Simulation summary

With PBE, we obtain for a Fe-on-Pt substitution (FePt) in trigonal PtCu2 in P-3m1, #164 (1/9 substitution) a density of states within about 0.4 eV of the Fermi level of 0.436 states/eV per atom, a spin polarisation near the Fermi level of -6.61 %, a net spin moment of the cell of 3.016 μB and a largest spin moment on one atom of 2.839 μB.